DFT results

Q: What does LDA give for CsTlSe2 [I4/mcm]?
A: The elastic stiffness constant C44 is 10.94 GPa, the max. Γ phonon freq. (computed cell) is 197.3 1/cm, the polycrystalline Poisson's ratio ν (Hill average) is 0.281, the polycrystalline P-wave velocity is 2.530 km/s, the vt (polycrystal) is 1.396 km/s and the Debye temperature (elastic) is 146.4 K.